Relaxed structures from a DFT study of these cases:
- a (111) superlattice of perovskite SrTiO3 and BaZrO3; 1 and 1 cation planes in turn, stress-free
- perovskite BaZrO3; stress-free

They can include metastable forms, forms that only their symmetry keeps from distorting, and reference structures, such as a clean host or a free molecule. Many lattices were held, and may come from another functional. Learned potentials proposed many of the starting structures, and made any amorphous part.

A crystal, started in the perovskite structure (4 Ba, 24 O, 4 Sr, 4 Ti and 4 Zr atoms), relaxed in PBEsol with the lattice free:
40
Lattice="8.0531 -0.0002 0.0012 -0.0002 8.0531 0.0011 0.0012 0.001 8.1118" pbc="T T T"
Ba 3.978 0.047 0.018
Sr 8.009 0.047 0.019
Sr 3.983 4.074 0.019
Ba 8.004 4.073 0.019
O 5.984 2.077 0.077
O 1.958 6.104 0.077
O 7.943 1.846 1.985
Zr 1.965 2.06 2.046
Ti 5.992 2.06 2.047
O 4.036 2.276 1.986
O 3.916 5.872 1.985
Ti 1.965 6.087 2.047
Zr 5.992 6.087 2.047
O 0.01 6.303 1.985
O 5.778 0.107 2.092
O 6.208 4.014 2.123
O 1.751 4.134 2.092
O 2.181 8.041 2.123
O 5.985 2.044 4.016
O 1.958 6.071 4.016
Sr 3.983 0.048 4.074
Ba 8.005 0.047 4.075
O 1.958 2.078 4.132
Ba 3.978 4.074 4.074
Sr 8.01 4.074 4.075
O 5.985 6.104 4.133
O 3.917 1.846 6.04
O 0.01 2.277 6.041
O 7.943 5.873 6.041
O 4.037 6.303 6.042
O 1.752 0.108 6.148
Ti 1.966 2.061 6.102
Zr 5.992 2.061 6.102
O 5.778 4.134 6.149
Zr 1.966 6.087 6.102
Ti 5.992 6.087 6.103
O 2.182 4.014 6.179
O 6.209 8.041 6.18
O 1.959 2.045 8.072
O 5.985 6.071 8.073

A crystal, started in the perovskite structure (BaSrTiZrO6), relaxed in r2SCAN+rVV10 with the lattice free:
{"group": "I-4", "cell": {"a": 5.716, "c": 8.122}, "sites": [["Ba", "2a", 0, 0, 0], ["O", "4f", 0, 0.5, 0.5073], ["O", "8g", 0.2215, 0.2365, 0.7438], ["Sr", "2b", 0, 0, 0.5], ["Ti", "2d", 0, 0.5, 0.75], ["Zr", "2c", 0, 0.5, 0.25]]}

A crystal, started in the perovskite structure (4 Ba, 24 O, 4 Sr, 4 Ti and 4 Zr atoms), relaxed in LDA with the lattice free:
40
Lattice="7.9796 -0.0002 0.0009 -0.0002 7.9794 0.0009 0.0008 0.0008 8.0555" pbc="T T T"
Ba 3.941 0.046 0.018
Sr 7.934 0.046 0.018
Sr 3.944 4.036 0.018
Ba 7.931 4.036 0.019
O 5.931 2.052 0.077
O 1.941 6.042 0.077
O 7.868 1.804 1.96
Zr 1.947 2.042 2.032
Ti 5.936 2.042 2.032
O 4.002 2.28 1.962
O 3.879 5.793 1.96
Ti 1.946 6.031 2.032
Zr 5.936 6.031 2.032
O 0.012 6.27 1.962
O 5.699 0.108 2.094
O 6.175 3.975 2.112
O 1.709 4.098 2.094
O 2.185 7.965 2.112
Sr 3.945 0.047 4.045
Ba 7.931 0.047 4.046
O 5.933 2.032 3.987
Ba 3.941 4.037 4.046
Sr 7.935 4.037 4.046
O 1.943 6.022 3.987
O 1.942 2.052 4.105
O 5.931 6.042 4.105
O 3.879 1.804 5.987
O 0.012 2.28 5.989
O 7.869 5.794 5.988
O 4.002 6.27 5.99
O 1.709 0.109 6.122
Ti 1.947 2.042 6.059
Zr 5.937 2.042 6.06
O 2.186 3.975 6.14
O 5.699 4.098 6.122
Zr 1.947 6.032 6.06
Ti 5.937 6.032 6.06
O 6.175 7.965 6.14
O 1.944 2.033 8.014
O 5.933 6.022 8.015
